Simulation summary

Crystal, Space group, System, Functional, Remark, Result
SrCuTeF, P4/nmm, +2.4% uniaxial strain along [100], DFT (PBEsol), doubtful, static permittivity 14.2
ScInAl2N4, R-3m, -1.2% biaxial strain in the (0001) plane, v2-sregTM, -, theoretical band gap 1.61 eV
Ca2Pt2Cd, Immm, -, BEEF-vdW, -, density of states within about 0.2 eV of the Fermi level 0.418 states/eV per atom
CaAu2Sn2, I4/mmm, -, PET-OMat-S (machine-learned potential), without LO-TO splitting, top optical phonon 174 cm⁻¹
In2GaAs3, Imm2, -, M06-SX, -, theoretical band gap 0.67 eV
Y2AlN, C2/m, -, AM05, -, density of states within about 0.4 eV of the Fermi level 0.549 states/eV per atom
Si5C3Ge2, I-4m2, -1.6% biaxial strain in the (001) plane, r2SCAN meta-GGA, -, lowest optical phonon at the zone centre (negative if imaginary) 84.82 cm⁻¹
Nb2Pd3Pt3, C222, -, DFT (PBEsol), -, density of states within about 0.4 eV of the Fermi level 0.529 states/eV per atom; shear modulus (Hill average) 108.2 GPa; Young's modulus (Hill average) 284.3 GPa; highest zone-centre vibration of the computed cell 216.3 cm⁻¹; energy of mixing from NbPd3 and NbPt3 in the I4/mmm structure -14.04 meV/atom; Poisson's ratio (Hill average) 0.314
Hf2Mo, I4/mmm, -, PET-OMat-S (machine-learned potential), without LO-TO splitting, top optical phonon 150 cm⁻¹
MgLaY, I4mm, +3.38% shear strain between [110] and [001], r2SCAN meta-GGA, -, mean distance to the nearest neighbour 3.344 Å; shortest distance from Mg to its first shell of neighbours 3.230 Å; longest distance from Mg to its first shell of neighbours 4.001 Å
Cd2SnS2Se, P3m1, on the lattice of Pb2SnS2Se, DFT-LDA, "doubtful: a control may not isolate what it is meant to, or may not be quite as described", theoretical smallest direct gap 0.364 eV
Zr3TaC2N2, R-3m, -3% biaxial strain in the (0001) plane, r2SCAN meta-GGA, -, volume 11.6 Å³ per atom
AlLaPtAu, R3m, -, DFT (PBEsol), -, density of states within about 0.2 eV of the Fermi level 0.567 states/eV per atom; mean Fermi velocity 5.683 10⁵ m/s; shear modulus (Hill average) 27.81 GPa; Young's modulus (Hill average) 76.46 GPa; elastic constant C11 159.1 GPa; elastic constant C12 81.76 GPa
In3BP4, R3m, -, DFT (PBEsol), -, density of states within about 0.2 eV of the Fermi level 0.035 states/eV per atom
PtSiO3, C2/m, -, r²SCAN+rVV10, -, energy of formation -1.75 eV per atom
Zr2SSe2Te, P3m1, on the lattice of Sn2SSe2Te, r²SCAN+D3(BJ), without LO-TO splitting, top optical phonon 294 cm⁻¹
AuInGe2O6, R3, -, DFT (PBEsol), -, volume 10.8 Å³ per atom
Ti2Ru3PtAl2, I-4m2, -, HSE06 hybrid DFT, -, energy of formation -1.15 eV per atom
In4P2AsSb, P3m1, -, DFT-LDA, without LO-TO splitting, top optical phonon 320 cm⁻¹
SnGe5, Imm2, -, rSCAN, -, density of states within about 0.2 eV of the Fermi level 0.009 states/eV per atom
ordered Ga0.5Al0.5Se, P-6m2, on the lattice of GaAlTe2, vdW-DF2, -, lowest optical phonon at the zone centre (negative if imaginary) 11.15 cm⁻¹
bismuth oxyselenide, I4/mmm, +1% uniaxial strain along [001], HSE06 hybrid DFT, -, theoretical band gap 1.20 eV
V3S2Se4, P-3m1, -, rVV10, -, density of states within about 0.2 eV of the Fermi level 0.504 states/eV per atom; spin polarisation near the Fermi level 7.01 %; largest spin moment on one atom 0.856 μB
Zn3BiClI2, Pm, -, DFT (PBEsol), -, volume 32.1 Å³ per atom